Calculated properties

- gas-phase ligand exchange TiHCpCl2 + AlH3 → TiH2CpCl + AlH2Cl: CCSD(T)//ωB97X-D3(BJ) (remark: not checked against measurements) reaction enthalpy ΔH_r (298 K) 32.9 kJ mol⁻¹
- gas-phase protolysis Mo(CH2CHCH2)Cp(CO)2 + H2O2 → Mo(OOH)Cp(CO)2 + CH3CHCH2: ωB97M-V//ωB97X-D3(BJ) (remark: this method missed its lab check on transition metals' reaction enthalpies) reaction enthalpy ΔH_r (298 K) 25.0 kJ mol⁻¹, ΔG_rxn (100 °C, 1 bar) 15.8 kJ mol⁻¹, ΔG_rxn (200 °C, 1 bar) 13.2 kJ mol⁻¹, ΔG_rxn (300 °C, 1 bar) 10.5 kJ mol⁻¹, ΔG_rxn (400 °C, 1 bar) 7.9 kJ mol⁻¹
- gas-phase protolysis TiCp(OH)2Cl + H2O → TiCp(OH)3 + HCl: PW6B95-D3(BJ)//ωB97X-D3(BJ) (remark: the same calculation in ωB97M-V missed its lab check on transition metals' reaction enthalpies) reaction enthalpy ΔH_r (298 K) 44.5 kJ mol⁻¹
- gas-phase proton-transfer reaction Ta(CH3O)Cl4 + CH3OH → Ta(CH3O)2Cl3 + HCl: CCSD(T)//ωB97X-D3(BJ) (remark: the same calculation in ωB97M-V missed its lab check on transition metals' reaction enthalpies) reaction enthalpy ΔH_r (298 K) -30.3 kJ mol⁻¹
- gas-phase proton-transfer reaction GeH4 + CH3SH → GeH3SCH3 + H2: PBE0-D3(BJ)//ωB97X-D3(BJ) reaction enthalpy ΔH_r (298 K) -28.7 kJ mol⁻¹
- gas-phase protolysis Co(tmeda)Cl2 + (CH3)2NNH2 → Co(CH3N(CH3)NH)(tmeda)Cl + HCl, tmeda: tetramethylethylenediamine: r2SCAN-D4//ωB97X-D3(BJ) (remark: the same calculation in ωB97M-V missed its lab check on transition metals' reaction enthalpies) reaction enthalpy ΔH_r (298 K) 102.4 kJ mol⁻¹
- gas-phase ligand exchange AlH(CH3)2 + Al(N(CH3)2)3 → AlH(N(CH3)2)(CH3) + Al(N(CH3)2)2(CH3): r2SCAN-D4//ωB97X-D3(BJ) (remark: not checked against measurements) reaction enthalpy ΔH_r (298 K) -20.6 kJ mol⁻¹
- bimolecular gas-phase abstraction step CH3 + Pt(CH3)2(CO)2 → CH4 + Pt(CH2)(CH3)(CO)2: ωB97M-V//ωB97X-D3(BJ) (remark: this method missed its lab check on transition metals' reaction enthalpies) reaction enthalpy ΔH_r (298 K) -30.0 kJ mol⁻¹, ΔG_rxn (100 °C, 1 bar) -26.5 kJ mol⁻¹, ΔG_rxn (200 °C, 1 bar) -25.7 kJ mol⁻¹, ΔG_rxn (300 °C, 1 bar) -24.9 kJ mol⁻¹, ΔG_rxn (400 °C, 1 bar) -24.0 kJ mol⁻¹
- the gas-phase abstraction Pt(MeCp)(CH3)3 + CF3 → Pt(MeCp)(CH2)(CH3)2 + CHF3: PBE0-D3(BJ)//ωB97X-D3(BJ) (remark: the same calculation in ωB97M-V missed its lab check on transition metals' reaction enthalpies) reaction enthalpy ΔH_r (298 K) -23.0 kJ mol⁻¹
- gas-phase ligand exchange between IrCl(CO)3 and SiH2Cl2 to form IrH(CO)3 and SiHCl3: CCSD(T)//ωB97X-D3(BJ) (remark: not checked against measurements) reaction enthalpy ΔH_r (298 K) -20.4 kJ mol⁻¹
- gas-phase proton-transfer reaction W(NH2)2Br3 + NH3 → W(NH2)3Br2 + HBr: r2SCAN-D4//ωB97X-D3(BJ) (remark: the same calculation in ωB97M-V missed its lab check on transition metals' reaction enthalpies; strong spin-orbit coupling is left out) reaction enthalpy ΔH_r (298 K) 33.3 kJ mol⁻¹
- gas-phase proton-transfer reaction PtCl2(CO)2 + H2O2 → Pt(OOH)Cl(CO)2 + HCl: PBE0-D3(BJ)//ωB97X-D3(BJ) (remark: the same calculation in ωB97M-V missed its lab check on transition metals' reaction enthalpies) reaction enthalpy ΔH_r (298 K) 63.1 kJ mol⁻¹